First-principles data

α-cristobalite SiO2(101) with 4.9 single silanols per nm², band of the rock of CH3 bonded to N (mixed with the antisymmetric deformation of CH3 bonded to N; the highest in wavenumber of 3 such; 3 modes per cell) at the reacting site after the step O-H* + HfCp(NMe2)3 → O-Hf(NMe2)3* + CpH, 1.6 nm² cell by r²SCAN+rVV10 (remark: such values missed their lab check in r2SCAN+rVV10; the product may have lower forms) -> intensity-weighted mean harmonic frequency 1271 cm-1